{"compound": "MoNbAl2", "space_group": "P4/mmm", "method": "r2SCAN", "volume [Å³/atom]": 15.9}
{"compound": "In4NAs2P", "space_group": "P3m1", "method": "PET-MAD-S 1.6 (machine-learned potential)", "volume [Å³/atom]": 24.2}
{"compound": "ordered Al0.5Ga0.5P0.75As0.25", "space_group": "Fmm2", "method": "HISS", "volume [Å³/atom]": 20.7}
{"compound": "Al4NSb3", "space_group": "I-42m", "system": "+1.5% uniaxial strain along [110]", "method": "PBEsol", "volume [Å³/atom]": 22.8}
{"compound": "Ca5P8", "space_group": "C2/m", "method": "PBEsol", "volume [Å³/atom]": 21.8}
{"compound": "Ba2AuIn3", "space_group": "Cm", "system": "+1.5% biaxial strain in the (001) plane", "method": "CHGNet 0.3.0 (machine-learned potential)", "volume [Å³/atom]": 32.5}
{"compound": "La2BiSb", "space_group": "P4/mmm", "method": "HSE06", "volume [Å³/atom]": 35.6}
{"compound": "MgAg2SnSe4", "space_group": "I-42m", "system": "-0.5% biaxial strain in the (100) plane", "method": "PBEsol", "volume [Å³/atom]": 26.7}